Calculated properties

Fm-3m ScSb(100)/Pa-3 PtP2(100) interface; r2SCAN+rVV10 (remark: this method failed a lab check: work of separation); work of separation 1.87 J/m²
(Ba,Y)O_x-inserted amorphous SiO2/HfO2 (inserted cations: 75% Ba, 25% Y); r2SCAN meta-GGA (remark: a learned potential made the glass); added thickness 2.96 Å; energy per cation from its crystalline oxide -1.12 eV
P-6m2 WN(0001)/I-42m Zr3GeO8(101) interface; r2SCAN+rVV10 (remark: this method failed a lab check: work of separation); work of separation 2.53 J/m²
Fm-3m Al(100) on P63/mmc SrAgP(10-12); r2SCAN+rVV10 with HSE06 band edges (remark: this method failed a lab check: a barrier's change between two metals on one substrate); electron barrier 0.904 eV; hole barrier 0.0390 eV
P-31c Ti6O(0001)/F-43m BN(111)A interface, coincidence cell 2; r2SCAN+rVV10; shortest distance across 1.87 Å
I4/mmm In(101)/P6/mmm SrPd5(10-10) interface; r2SCAN+rVV10; work of separation 3.29 J/m²; shortest distance across 2.61 Å; contact potential -1.37 eV
interface of InGaAs (56.25% In) with In0.3125Al0.25Ga0.4375As, coherently strained to (001)-oriented In0.625Al0.375As; HSE06 with spin–orbit coupling; electron barrier from the first layer into the second 0.329 eV; hole barrier from the first layer into the second 0.0483 eV; theoretical first layer's gap 0.540 eV; theoretical second layer's gap 0.917 eV
Cmcm BaPd(010)/P21/c ZrO2(110) interface; r2SCAN+rVV10; shortest distance across 2.59 Å; interface dipole -0.444 eV
Ba on Si(001); r2SCAN meta-GGA; interface energy -0.458 J/m²
R-3m CuInO2(11-20) with a Fm-3m VN(100) overlayer; r2SCAN+rVV10 with HSE06 band edges (remark: this method failed a lab check: a barrier's change between two metals on one substrate); electron barrier 0.248 eV; hole barrier 1.44 eV
P63mc CdS(0001)A with an I4/mcm CuAl2(110) overlayer; r2SCAN+rVV10 with HSE06 band edges (remark: this method failed a lab check: a barrier's change between two metals on one substrate); electron barrier 0.367 eV; hole barrier 1.82 eV
P4/mbm Nb3Si2(110)/R3m GeTe(11-20) interface; r2SCAN+rVV10 (remark: this method failed a lab check: work of separation); work of separation 2.39 J/m²